Computed values

Task: estimate the DFT-r2SCAN result for a near-interface V_O–N complex for a-Al2O3 on ZnO(11-20) (0.5 Å into the a-Al2O3 from interface 1) (remark: one site in one model; the glass itself may hold the carrier; includes a wider rearrangement of the stack; the same calculation in HSE06 missed its lab check).
Answer: thermodynamic charge transition level ε(+1/0) referenced to the ZnO valence band maximum 0.74 eV